DFT results

hybrid DFT (HSE06) gives F at an interstitial site complexed with F at an interstitial site in InGaZnO4 (indium gallium zinc oxide) [P2/m, no. 10] (Ga and Zn ordered in rows, charge -1, spin 1/2, about Cs symmetry, nucleus: In with 6 O at 2.14 to 2.24 Å, 3.12 Å from the atom with the most spin) (remark: this charge is never the stable one; the isotropic part lacks core polarization) a principal ¹¹⁵In hyperfine coupling constant of smallest magnitude of -16.2 MHz, a ¹¹⁵In A-tensor principal component (middle in magnitude) of -17.3 MHz and a ¹¹⁵In hyperfine A-tensor eigenvalue with the largest absolute value of -18.6 MHz.
hybrid DFT (HSE06) gives Li on the In site in cubic indium sesquioxide (charge -1, spin 1/2, on the In site with 6 O at a mean 2.19 Å, about C1 symmetry, nucleus: In with 6 O at 2.13 to 2.28 Å, 4.77 Å from the atom with the most spin) (remark: this charge is never the stable one; the isotropic part lacks core polarization) a principal ¹¹⁵In hyperfine coupling constant of smallest magnitude of -32.6 MHz, a ¹¹⁵In A-tensor principal component (middle in magnitude) of -37.0 MHz and a ¹¹⁵In hyperfine A-tensor eigenvalue with the largest absolute value of -37.2 MHz.